First-principles data

Calculations on the gas-phase DEA reaction CCl2I2 + e⁻ → CCl2I + I⁻ with PBE0-D3(BJ)//ωB97X-D3(BJ) (remark: not checked against measurements) yield a thermochemical threshold E_th(0 K) of -1.46 eV.
With LC-ωPBE-D3(BJ)/SMD//B3LYP-D4, we obtain for F⁻-promoted Si–O bond hydrolysis of the SiO2 cluster model Si(OH)2F-OSi(OH)3 in water (3 added explicit waters, c(etchant) = 1 mol/L, along the associative path) (remark: this method missed its lab check) a complexation free energy at 25 °C (reactant complex minus separated reactants) of -8.8 kJ/mol, a relative Gibbs energy of intermediate 1 (adduct, 25 °C, separated reactants = 0) of 20.2 kJ/mol, a ΔG of TS2 vs. separated reactants (H transfer, 25 °C) of 29.8 kJ/mol, a second-intermediate free energy referenced to the free reactants (adduct, 25 °C) of 26.5 kJ/mol, a Gibbs free energy of TS3 (Si-O bond cleavage and H transfer) relative to the separated reactants at 25 °C of 50.7 kJ/mol and a Gibbs energy ΔG of the post-reactive complex relative to the reactants at infinite separation (25 °C) of 11.4 kJ/mol.